Computed values

| formula | space group | case | functional | remark | result |
|---|---|---|---|---|---|
| BiSbSe2Te | P21/m | sheet, 1 layer | HSE06+D3 | - | cleaving energy 0.23 J/m^2 |
| Cs₂PdS₂ | Immm, no. 71 | (010) surface, 7.4 Å thick layer | DFT-LDA | - | surface energy 0.57 J/m^2 |
| Rh₄PdAl₅ | P4/mmm, no. 123 | - | HSE06 hybrid DFT | - | electronic density of states near the Fermi level (within about 0.2 eV) 0.199 states/eV per atom |
| FeIr₂ | C2/c, no. 15 | Cᵢ (q = 0), 48-site supercell, μ_Fe at the Fe-rich limit | r2SCAN meta-GGA | - | energy of formation 1.94 eV |
| V₂CrGaO₆ | R3, no. 146 | Pb_V (site 1 of 2), 1 in every 8 substituted | r2SCAN meta-GGA | - | lattice parameter a 5.077 angstrom; c-axis length 13.69 angstrom; average bond length at the dopant site (6 nearest neighbors) 2.372 angstrom; lattice volume change on a per-atom basis 3.129 % |
| MnPdTe₄ | - | (010) thin film, approximately 8 Å in thickness, {11-20}-oriented in the parent hexagonal frame, cadmium in place of the outermost manganese | HSE12s | doubtful: this k-mesh is coarse for a metal | workfunction 4.65 eV |
| Cr2Si2O7 | C2/m | neutral O vacancy (site 3 of 3), 33-atom cell | BEEF-vdW | not the ground state | total spin magnetic moment of the cell 18 μ_B; largest single-site spin moment (m_max) 3.094 μ_B |
| Sc₄SiTe₃ | I4/mmm, no. 139 | Se_Te (site 1 of 2), 1 in every 15 substituted | r2SCAN meta-GGA | - | electronic density of states near the Fermi level (within about 0.4 eV) 0.453 states/eV per atom |
| KMnF3 | - | (100) film, about 9 Å thick | HSE06 hybrid DFT | not the ground state | EA 1.83 eV |
| Sr₅MgIn₄ | P4/mmm, no. 123 | (110) surface, 5.7 Å thick layer | HSE06 hybrid DFT | - | calculated band gap 0.00 eV |
| K₂PdS₂ | Immm, no. 71 | (100) surface, 10.8 Å thick layer | GGA-PBEsol | - | calculated band gap 0.20 eV |
| GaP | - | Na_Ga, 6.25% Na-doped | HSE06 hybrid DFT | doubtful | total spin magnetic moment of the cell 0.250 μ_B; largest single-site spin moment (m_max) 0.020 μ_B |
| In₄Ga₃As₂Sb₅ | P1, no. 1 | Sb_Ga (q = 0) (next to 3 As and 3 Sb), 28-atom host supercell, chemical potentials taken from the elemental phases | PET-OMAD-S (machine-learned potential) | - | energy of formation 0.11 eV |
| Hf₄InC₂As | P6̄m2, no. 187 | - | WC | - | electronic density of states near the Fermi level (within about 0.4 eV) 0.397 states/eV per atom |
| SnSi2N4 | P21/m | - | GGA-PBEsol | - | volume per atom 12.3 Å³ per atom |
| TaRh₃ | P6₃/mmc, no. 194 | (0001) surface, 11.0 Å thick layer | optB88-vdW | - | calculated band gap 0.00 eV |
| UV2O6 | P-31m | neutral V vacancy, 27-atom cell | GGA-PBEsol | - | total spin magnetic moment of the cell 7 μ_B; largest single-site spin moment (m_max) 0.880 μ_B |
| CrNi₅Zn₄ | P4/mmm, no. 123 | - | r2SCAN meta-GGA | - | volume per atom 11.4 Å³ per atom |
| ScInN2 | C2/c | neutral Sc-on-In antisite, 32-atom cell | GGA-PBEsol | - | calculated largest spacing between adjacent energy levels near the Fermi level 1.501 eV; calculated energy of the lowest unoccupied state relative to the highest occupied state 1.501 eV |
| Ta₃Nb₂VAs₃P₃ | C2, no. 5 | Ge_As (next to 2 Nb and 4 Ta), 16.7% Ge-doped | r2SCAN meta-GGA | - | lattice parameter a 4.770 angstrom; cell length b 11.49 angstrom; c-axis length 7.531 angstrom; average bond length at the dopant site (6 nearest neighbors) 2.600 angstrom; lattice volume change on a per-atom basis 0.117 % |
| Co₂NiAl₅ | I4mm, no. 107 | - | GGA-PBEsol | without LO-TO splitting | highest-frequency Γ mode without LO–TO splitting 393 cm^-1 |
| NiCu₅ | P3̄m1, no. 164 | (112̄0) surface, 5.0 Å thick layer | WC | - | electronic density of states near the Fermi level (within about 0.2 eV) 0.600 states/eV per atom; spin polarization near the Fermi level -34.83 %; largest single-site spin moment (m_max) 0.494 μ_B |
| CaHgO2 | P63/mmc | (11-20) surface, 7.1 Å film | GGA-PBEsol | - | calculated Eg (direct) 2.262 eV |
| Rb₂Li₄Br₅Cl | C2, no. 5 | - | GGA-PBEsol | - | electron effective mass 0.36 m_e |
| BaSnF₆ | R3̄m, no. 166 | - | r2SCAN meta-GGA | - | volume per atom 15.1 Å³ per atom |
| MnPdNiGa | I4̄m2, no. 119 | - | r2SCAN meta-GGA | - | electronic density of states near the Fermi level (within about 0.4 eV) 0.383 states/eV per atom; spin polarization near the Fermi level -4.38 %; largest single-site spin moment (m_max) 3.934 μ_B |
| Ca₃Zr₃Te₃S₂O₁₆ | P1, no. 1 | two widely spaced dopants | HSE06 hybrid DFT | - | calculated largest spacing between adjacent energy levels near the Fermi level 3.232 eV; calculated energy of the lowest unoccupied state relative to the highest occupied state 3.232 eV; energy of the pair relative to the two isolated defects -0.148 eV |
| LaNi₂SbN | Cmcm, no. 63 | (100) surface, 3.8 Å thick layer | HSE06 hybrid DFT | doubtful: it includes the strain energy of another functional's geometry | surface energy 1.02 J/m^2 |
| PdAl₂ | Fm3̄m, no. 225 | In_Al, 1 in every 32 substituted | GGA-PBEsol | doubtful | electronic density of states near the Fermi level (within about 0.4 eV) 0.342 states/eV per atom |
| RbO₂ | C2/c, no. 15 | (010) surface, 4.5 Å thick layer | r2SCAN meta-GGA | - | electronic density of states near the Fermi level (within about 0.2 eV) 1.632 states/eV per atom |
| Ga₄AlN₂As₃ | R3m, no. 160 | (112̄0) surface, 3.7 Å thick layer | BEEF-vdW | - | calculated Eg (direct) 2.084 eV |
| LaYSiO₅ | Pc, no. 7 | Sb_Si (site 1 of 2), 1 in every 4 substituted | HSE06 hybrid DFT | - | ΔE_sub 7.23 eV |